the aqueous conversion of [Ge(H3SiO4)2(OH)4]²⁻ (octahedral, singlet, ligand bound by 2 O, protonated at O ×6) to [Ge(H2SiO4)2(OH)2]²⁻ (trigonal bipyramidal, singlet, ligand bound by 3 O, protonated at O ×4), balanced by liquid water; ligand, in any protonation state: silicate
functional: LC-ωPBE-D3(BJ)/SMD//B3LYP-D4 with no outer waters
remark: not checked against measurements
standard Gibbs energy change at 25 °C: 0.6 kJ/mol

supported Au_6 cluster on a single layer of MoSe2, most stable of the structures adsorbed flat
functional: r²SCAN+rVV10
remark: the flat form isn't level
shortest Au-Au distance within the cluster: 2.62 Å
shortest distance to a surface Se atom: 2.57 Å
net Bader charge on the cluster: -0.18 e
net Hirshfeld spin moment on the cluster: 0.0 μB
adhesion energy against the free cluster frozen in this shape (positive if bound): 2.68 eV

amorphous In-Ga oxide (In:Ga = 1:5), O atom (bonded to 3 Ga; 3.46 Å from the defect) at an O vacancy (charge +2; the missing O was bonded to 3 Ga; nearest metals Ga at 1.9 Å, Ga at 2.2 Å, Ga at 2.8 Å, Ga at 3.0 Å and Ga at 3.3 Å)
functional: DFT-r2SCAN
remark: not checked against measurements; a learned potential made the glass; includes a lasting rearrangement of the glass; without the cell's charged background, about 0.2 eV higher per unit of positive charge; with the core hole its sign may differ
initial-state O 1s binding-energy shift (relative to its element's mean in the defect-free film): 0.03 eV
initial-state O 1s binding-energy shift (relative to the same atom without the defect): 0.18 eV

o-HfO2 (#29), complex formed by a Mg-on-Hf substitution and a Si-on-Hf substitution (Mg(Hf)–Si(Hf)), charge -3, spin 1/2, about C1 symmetry, nucleus: O with 1 Si at 1.70 Å and 2 Hf at 2.08 to 2.23 Å, 1.7 Å from the atom with the most spin
functional: r²SCAN on HSE06 geometries
remark: the electron may be partly the host's own
net spin on the atom (in its Voronoi cell): 0.041 electrons

Ta2N (#162), Sc diffusion by exchange with a vacancy, at a Ta lattice site with a paired Ta vacancy, rich limits bounded by the pure elements or by spontaneously forming vacancies, no competing compounds included
functional: DFT-r2SCAN
remark: this method missed its lab check; diffusion in real samples may be far faster
activation energy of diffusion with equilibrium vacancies (Ta-rich): 6.30 eV
activation energy of diffusion with equilibrium vacancies (N-rich): 4.76 eV

bare Rh(111) surface, ordered monolayer of the alcohol C12H26O (R-OH → RO* + ½ H2, R = dodecyl), coverage 5.36 molecules nm⁻², 1 per surface cell
functional: optB88-vdW on rev-vdW-DF2 geometries
remark: this kind of calculation missed its lab check; such changes were mostly too negative; noisy by about 0.05 eV
change in work function on coating: -1.62 eV

a bilayer of GaSe-type GaInSe2 (Se-Ga-In-Se from the bottom) in AbbA BccB stacking, sites lettered from the bottom, anions in capitals
functional: r²SCAN+rVV10
remark: not checked against measurements
valence band maximum relative to the vacuum above (at 0.18 of the way from Γ to K): -6.087 eV
share of the valence band maximum on layer 1 from the bottom: 33 %
share of the valence band maximum on layer 2 from the bottom: 67 %
conduction band minimum relative to the vacuum above (at Γ): -4.615 eV
share of the conduction band minimum on layer 1 from the bottom: 71 %
share of the conduction band minimum on layer 2 from the bottom: 29 %

HNMe2 adsorbed on hydroxylated monoclinic ZrO2(001), with 7.5 bridging OH per nm², undissociated, 0.93 molecules/nm²
functional: rev-vdW-DF2//r²SCAN+rVV10
remark: not checked against measurements
adsorption energy (negative if bound): -0.97 eV